DFT results

## bare RuAl (110) substrate, surface Ru atom (bonded to H, 6 Al and 4 Ru, and to C of the adsorbate; level with the adsorbate-free surface's top heavy atom) beside reacted HfCp(NMe2)3 (split into C11H22HfN3 (on Al and Ru) and H (on Ru)), coverage 1.00 per nm²
PBEsol ΔSCF on r2SCAN+rVV10 geometries results
remark: its lab check passed, but had no case like this; other products may be lower
core-level Ru 3d5/2 binding-energy shift (relative to the substrate's own line): -0.01 eV